DFT results

Ba2PdTiO5 (P4/mmm) / r²SCAN+rVV10 / heat of formation: -2.78 eV atom⁻¹